DFT results

| Crystal | Space group | System | Functional | Remark | Result |
|---|---|---|---|---|---|
| CaAlAsO | P6₃mc | - | LDA | - | calculated minimum direct band gap 2.235 eV |
| (1 0 0) LaCuCoP₂ surface | I-4m2 | 3.9 Å film | HSEsol | - | calculated band gap 0.0 eV |
| Zr6C5 | C2/m | B substituting for C (site 1 of 3), 1 in 15 | r2SCAN | - | a-axis length 5.795 Å; b 10.04 Å; lattice constant c 5.802 Å; average distance from the dopant site to its 6 nearest neighbors 2.378 Å; relative variation of the volume per atom 0.724 % |
| In₃Ti₂SnO₆ | C2/m | - | HSE06 | doubtful: the cell isn't fully relaxed | magnetization M 0.2 μB per atom |
| Sc6TeO12 | R-3 | (10-11) surface, 11.8 Å film | HSE06 | - | ionisation energy 7.2 eV |
| AlNbO4 | C2/c | neutral H interstitial, 24-atom cell, from the pure elements | r2SCAN+D3(BJ) | - | ΔE_f 0.9 eV |
| Sr₆Se₂TeS₃ | Cm | - | PET-OMAD-S (machine-learned potential) | - | volume per atom 29 Å³/atom |
| Bi₂Sb₄SeTe₈ | C2/m | - | SevenNet-0+D3(BJ) (machine-learned potential) | - | isotropic shear modulus μ (Hill approximation) 12.30 GPa; VRH-averaged elastic modulus E 33.67 GPa; polycrystalline Poisson's ratio ν (Hill average) 0.368 |